Computed values

| Formula | Symmetry | Case | Functional | Result |
|---|---|---|---|---|
| Au2SnSb2 | R-3m | -3% biaxial strain in the (0001) plane | r2SCAN | a 4.021 angstrom; c-axis length 25.57 angstrom; mass density 10.52 g/cm^3; ⟨d$_{NN}$⟩ 2.846 angstrom; d$_{min}$(Sb–first shell) 2.848 angstrom; maximum distance from Sb to its first-shell neighbors 3.021 angstrom |
| Ru$_{2}$PtNiBa$_{2}$Ge$_{4}$ | P$\bar{4}$m2 | +1.5% biaxial strain parallel to (001) | r2SCAN | a 4.193 angstrom; c-axis length 12.20 angstrom; mass density 7.909 g/cm^3; ⟨d$_{NN}$⟩ 2.640 angstrom; d$_{min}$(Pt–first shell) 2.461 angstrom; maximum distance from Pt to its first-shell neighbors 2.461 angstrom |